First-principles data

According to binary-encounter-Bethe (BEB) theory on G0W0 levels//ωB97X-D3(BJ), gaseous Mo(NH2)2 (name: diamidomolybdenum) (remark: not checked against measurements) has a total electron-impact ionization cross section at 50 eV of 12.3 Å², a total electron-impact ionization cross section at 70 eV of 12.7 Å², a total electron-impact ionization cross section at 100 eV of 12.2 Å², a total electron-impact ionization cross section at 200 eV of 9.63 Å², a total electron-impact ionization cross section at 500 eV of 5.65 Å² and a total electron-impact ionization cross section at 1000 eV of 3.42 Å².

At the binary-encounter-Bethe (BEB) theory on G0W0 levels//ωB97X-D3(BJ) level, gaseous MoCp(allyl)(CO)2 (name: (allyl)dicarbonyl(cyclopentadienyl)molybdenum) (remark: not checked against measurements) shows a total electron-impact ionization cross section at 50 eV of 30.8 Å², a total electron-impact ionization cross section at 70 eV of 32.6 Å², a total electron-impact ionization cross section at 100 eV of 31.8 Å², a total electron-impact ionization cross section at 200 eV of 25.4 Å², a total electron-impact ionization cross section at 500 eV of 15.0 Å² and a total electron-impact ionization cross section at 1000 eV of 9.12 Å².

According to binary-encounter-Bethe (BEB) theory on G0W0 levels//ωB97X-D3(BJ), gaseous Fe(C6H6) (name: (benzene)iron) (remark: not checked against measurements; spin-contaminated) has a total electron-impact ionization cross section at 50 eV of 19.2 Å², a total electron-impact ionization cross section at 70 eV of 20.3 Å², a total electron-impact ionization cross section at 100 eV of 20.1 Å², a total electron-impact ionization cross section at 200 eV of 16.5 Å², a total electron-impact ionization cross section at 500 eV of 10.2 Å² and a total electron-impact ionization cross section at 1000 eV of 6.28 Å².

According to binary-encounter-Bethe (BEB) theory on G0W0 levels//ωB97X-D3(BJ), gaseous TiH (name: titanium monohydride) (remark: not checked against measurements) has a total electron-impact ionization cross section at 50 eV of 6.05 Å², a total electron-impact ionization cross section at 70 eV of 5.99 Å², a total electron-impact ionization cross section at 100 eV of 5.62 Å², a total electron-impact ionization cross section at 200 eV of 4.34 Å², a total electron-impact ionization cross section at 500 eV of 2.55 Å² and a total electron-impact ionization cross section at 1000 eV of 1.55 Å².

At the binary-encounter-Bethe (BEB) theory on G0W0 levels//ωB97X-D3(BJ) level, gaseous Cu(CNMe) (name: (methyl isocyanide)copper) (remark: not checked against measurements) shows a total electron-impact ionization cross section at 50 eV of 11.0 Å², a total electron-impact ionization cross section at 70 eV of 11.6 Å², a total electron-impact ionization cross section at 100 eV of 11.5 Å², a total electron-impact ionization cross section at 200 eV of 9.84 Å², a total electron-impact ionization cross section at 500 eV of 6.42 Å² and a total electron-impact ionization cross section at 1000 eV of 4.12 Å².

According to binary-encounter-Bethe (BEB) theory on G0W0 levels//ωB97X-D3(BJ), gaseous MoO(NMe2) (name: (dimethylamido)oxomolybdenum) (remark: not checked against measurements) has a total electron-impact ionization cross section at 50 eV of 14.9 Å², a total electron-impact ionization cross section at 70 eV of 15.7 Å², a total electron-impact ionization cross section at 100 eV of 15.4 Å², a total electron-impact ionization cross section at 200 eV of 12.4 Å², a total electron-impact ionization cross section at 500 eV of 7.35 Å² and a total electron-impact ionization cross section at 1000 eV of 4.48 Å².

At the binary-encounter-Bethe (BEB) theory on G0W0 levels//ωB97X-D3(BJ) level, gaseous HfCp2(NH2)2 (name: diamidobis(cyclopentadienyl)hafnium) (remark: not checked against measurements) shows a total electron-impact ionization cross section at 50 eV of 34.2 Å², a total electron-impact ionization cross section at 70 eV of 35.7 Å², a total electron-impact ionization cross section at 100 eV of 34.4 Å², a total electron-impact ionization cross section at 200 eV of 27.0 Å², a total electron-impact ionization cross section at 500 eV of 15.7 Å² and a total electron-impact ionization cross section at 1000 eV of 9.51 Å².

According to binary-encounter-Bethe (BEB) theory on G0W0 levels//ωB97X-D3(BJ), gaseous W(CO)(NO) (name: carbonyl(nitrosyl)tungsten) (remark: not checked against measurements) has a total electron-impact ionization cross section at 50 eV of 13.0 Å², a total electron-impact ionization cross section at 70 eV of 13.6 Å², a total electron-impact ionization cross section at 100 eV of 13.3 Å², a total electron-impact ionization cross section at 200 eV of 10.8 Å², a total electron-impact ionization cross section at 500 eV of 6.48 Å² and a total electron-impact ionization cross section at 1000 eV of 3.97 Å².

According to binary-encounter-Bethe (BEB) theory on G0W0 levels//ωB97X-D3(BJ), gaseous Ni(PMe3) (name: (trimethylphosphine)nickel) (remark: not checked against measurements; a ground state's spin is unsure) has a total electron-impact ionization cross section at 50 eV of 19.9 Å², a total electron-impact ionization cross section at 70 eV of 21.0 Å², a total electron-impact ionization cross section at 100 eV of 20.6 Å², a total electron-impact ionization cross section at 200 eV of 17.2 Å², a total electron-impact ionization cross section at 500 eV of 10.8 Å² and a total electron-impact ionization cross section at 1000 eV of 6.80 Å².

According to binary-encounter-Bethe (BEB) theory on G0W0 levels//ωB97X-D3(BJ), gaseous Mg(allyl)2 (name: bis(allyl)magnesium) (remark: not checked against measurements) has a total electron-impact ionization cross section at 50 eV of 19.1 Å², a total electron-impact ionization cross section at 70 eV of 19.6 Å², a total electron-impact ionization cross section at 100 eV of 18.7 Å², a total electron-impact ionization cross section at 200 eV of 14.3 Å², a total electron-impact ionization cross section at 500 eV of 8.20 Å² and a total electron-impact ionization cross section at 1000 eV of 4.92 Å².

At the binary-encounter-Bethe (BEB) theory on G0W0 levels//ωB97X-D3(BJ) level, gaseous In(SiH3)2 (name: bis(silyl)indium) (remark: not checked against measurements) shows a total electron-impact ionization cross section at 50 eV of 14.7 Å², a total electron-impact ionization cross section at 70 eV of 14.6 Å², a total electron-impact ionization cross section at 100 eV of 13.6 Å², a total electron-impact ionization cross section at 200 eV of 10.2 Å², a total electron-impact ionization cross section at 500 eV of 5.85 Å² and a total electron-impact ionization cross section at 1000 eV of 3.53 Å².

According to binary-encounter-Bethe (BEB) theory on G0W0 levels//ωB97X-D3(BJ), gaseous RuMe4 (name: tetramethylruthenium) (remark: not checked against measurements) has a total electron-impact ionization cross section at 50 eV of 20.3 Å², a total electron-impact ionization cross section at 70 eV of 21.1 Å², a total electron-impact ionization cross section at 100 eV of 20.3 Å², a total electron-impact ionization cross section at 200 eV of 16.0 Å², a total electron-impact ionization cross section at 500 eV of 9.30 Å² and a total electron-impact ionization cross section at 1000 eV of 5.62 Å².

According to binary-encounter-Bethe (BEB) theory on G0W0 levels//ωB97X-D3(BJ), gaseous Ru(iPrCp) (name: (isopropylcyclopentadienyl)ruthenium) (remark: not checked against measurements) has a total electron-impact ionization cross section at 50 eV of 29.8 Å², a total electron-impact ionization cross section at 70 eV of 30.8 Å², a total electron-impact ionization cross section at 100 eV of 29.5 Å², a total electron-impact ionization cross section at 200 eV of 23.1 Å², a total electron-impact ionization cross section at 500 eV of 13.4 Å² and a total electron-impact ionization cross section at 1000 eV of 8.10 Å².

At the binary-encounter-Bethe (BEB) theory on G0W0 levels//ωB97X-D3(BJ) level, gaseous V(NEtMe)4 (name: tetrakis(ethylmethylamido)vanadium) (remark: not checked against measurements) shows a total electron-impact ionization cross section at 50 eV of 49.8 Å², a total electron-impact ionization cross section at 70 eV of 52.5 Å², a total electron-impact ionization cross section at 100 eV of 50.9 Å², a total electron-impact ionization cross section at 200 eV of 40.3 Å², a total electron-impact ionization cross section at 500 eV of 23.6 Å² and a total electron-impact ionization cross section at 1000 eV of 14.3 Å².

According to binary-encounter-Bethe (BEB) theory on G0W0 levels//ωB97X-D3(BJ), gaseous LuMe2 (name: dimethyllutetium) (remark: not checked against measurements) has a total electron-impact ionization cross section at 50 eV of 12.1 Å², a total electron-impact ionization cross section at 70 eV of 12.5 Å², a total electron-impact ionization cross section at 100 eV of 12.1 Å², a total electron-impact ionization cross section at 200 eV of 9.73 Å², a total electron-impact ionization cross section at 500 eV of 6.13 Å² and a total electron-impact ionization cross section at 1000 eV of 3.99 Å².

According to binary-encounter-Bethe (BEB) theory on G0W0 levels//ωB97X-D3(BJ), gaseous Ru(acac)3 (name: tris(acetylacetonato)ruthenium) (remark: not checked against measurements) has a total electron-impact ionization cross section at 50 eV of 52.8 Å², a total electron-impact ionization cross section at 70 eV of 56.4 Å², a total electron-impact ionization cross section at 100 eV of 55.5 Å², a total electron-impact ionization cross section at 200 eV of 45.0 Å², a total electron-impact ionization cross section at 500 eV of 26.9 Å² and a total electron-impact ionization cross section at 1000 eV of 16.4 Å².